Calculated properties

formula & space group & case & functional & result & experiment \\
\hline
NdMnB4 & Pbam & - & r2SCAN meta-GGA & crystal density 6.40 g/cm3; decomposition energy (negative if stable) 36 meV atom⁻¹; density of states at the Fermi level 0.26 per eV per atom & - \\
Pd5Ru7As36 & P-3 & - & r2SCAN meta-GGA & crystal density 6.98 g/cm3; decomposition energy (negative if stable) 20 meV atom⁻¹; cohesive energy E_c 3.80 eV atom⁻¹; density of states at the Fermi level 0.27 per eV per atom & - \\
Si2TeS3 & C2 & - & r2SCAN meta-GGA & crystal density 3.01 g/cm3; decomposition energy (negative if stable) 50 meV atom⁻¹; cohesive energy E_c 3.96 eV atom⁻¹ & - \\
TiP-type molybdenum monocarbide & - & - & r2SCAN meta-GGA & crystal density 8.57 g/cm3; decomposition energy (negative if stable) 231 meV atom⁻¹; cohesive energy E_c 6.55 eV atom⁻¹; density of states at the Fermi level 0.67 per eV per atom & MoC (hexagonal close-packed): density 8.88 g/cm³ (theoretical density) \\
Zr3S4 & R3m & non-spin-polarized & r2SCAN meta-GGA & crystal density 4.70 g/cm3; cohesive energy E_c 5.83 eV atom⁻¹; density of states at the Fermi level 0.932 per eV per atom & - \\
K3NiO4 & Fmm2 & - & r2SCAN+U & crystal density 2.92 g/cm3; decomposition energy (negative if stable) 172 meV atom⁻¹ & - \\
Cs2Ag & P21/m & - & r2SCAN meta-GGA & crystal density 3.13 g/cm3; decomposition energy (negative if stable) 35 meV atom⁻¹; cohesive energy E_c 1.38 eV atom⁻¹; density of states at the Fermi level 0.59 per eV per atom & - \\
NaFeH3 & Pm-3m & - & r2SCAN meta-GGA & crystal density 3.59 g/cm3; cohesive energy E_c 2.54 eV atom⁻¹ & - \\
B7O6N3 & Cm & - & r2SCAN+rVV10 & crystal density 2.39 g/cm3; decomposition energy (negative if stable) 31 meV atom⁻¹; cohesive energy E_c 6.84 eV atom⁻¹ & - \\
NaK2AsSeS3 & Cm & - & r2SCAN meta-GGA & crystal density 2.72 g/cm3; decomposition energy (negative if stable) 7 meV atom⁻¹; cohesive energy E_c 3.11 eV atom⁻¹ & - \\
ScAuO2 & R-3m & - & r2SCAN meta-GGA & crystal density 8.24 g/cm3; decomposition energy (negative if stable) 18 meV atom⁻¹; cohesive energy E_c 5.71 eV atom⁻¹ & - \\
Au3Cu2Cs & P6/mmm & - & r2SCAN meta-GGA & crystal density 11.19 g/cm3; decomposition energy (negative if stable) 136 meV atom⁻¹; cohesive energy E_c 3.18 eV atom⁻¹; density of states at the Fermi level 0.20 per eV per atom & - \\
AlNi2Te & P4/nmm & - & r2SCAN+rVV10 & crystal density 6.70 g/cm3; decomposition energy (negative if stable) 65 meV atom⁻¹; cohesive energy E_c 4.41 eV atom⁻¹; density of states at the Fermi level 0.71 per eV per atom & - \\
Sr5Ca4MgTe10 & R3m & - & r2SCAN meta-GGA & crystal density 4.46 g/cm3; decomposition energy (negative if stable) 45 meV atom⁻¹; cohesive energy E_c 3.94 eV atom⁻¹ & - \\
LaAcAl2O6 & Fm-3m & - & r2SCAN meta-GGA & crystal density 7.65 g/cm3; decomposition energy (negative if stable) 7 meV atom⁻¹; cohesive energy E_c 6.77 eV atom⁻¹ & - \\
hexagonal diamond elemental silicon & P6_3/mmc & - & r2SCAN meta-GGA & crystal density 2.31 g/cm3; decomposition energy (negative if stable) 13 meV atom⁻¹; cohesive energy E_c 4.65 eV atom⁻¹ & Si (Fd-3m): cohesive energy 455.6 kJ/mol (298 K); Si (cubic, Fd-3m): density 2.33 g/cm³ (298 K) \\
Ta2Fe3AlSb & R3m & - & r2SCAN meta-GGA & crystal density 10.99 g/cm3; decomposition energy (negative if stable) 95 meV atom⁻¹; cohesive energy E_c 5.30 eV atom⁻¹ & - \\
Zr3O2 & R-3c & - & r2SCAN meta-GGA & crystal density 7.06 g/cm3; decomposition energy (negative if stable) 64 meV atom⁻¹; cohesive energy E_c 6.84 eV atom⁻¹; density of states at the Fermi level 0.16 per eV per atom & - \\
NaBa2SiO4F & I4/mcm & - & r2SCAN meta-GGA & crystal density 4.63 g/cm3; cohesive energy E_c 5.50 eV atom⁻¹ & - \\
dysprosium disulfide & P2_1/c & - & r2SCAN+rVV10 & crystal density 6.35 g/cm3; decomposition energy (negative if stable) 2 meV atom⁻¹ & DyS2 (tetragonal): density 6.48 g/cm³ \\
TiHf3Pb4O12 & Pm & - & HSEsol & crystal density 9.79 g/cm3; decomposition energy (negative if stable) 32 meV atom⁻¹ & - \\
Y5As4Se & I4/m & - & r2SCAN meta-GGA & crystal density 5.58 g/cm3; decomposition energy (negative if stable) -1 meV atom⁻¹; cohesive energy E_c 5.37 eV atom⁻¹; density of states at the Fermi level 0.19 per eV per atom & - \\
BeZn2O3 & Imm2 & - & r2SCAN+rVV10 & crystal density 5.27 g/cm3; decomposition energy (negative if stable) 59 meV atom⁻¹; cohesive energy E_c 4.67 eV atom⁻¹ & - \\
Tc3N & P63/mmc & - & r2SCAN meta-GGA & crystal density 10.72 g/cm3; decomposition energy (negative if stable) 52 meV atom⁻¹; cohesive energy E_c 6.04 eV atom⁻¹; density of states at the Fermi level 0.67 per eV per atom & - \\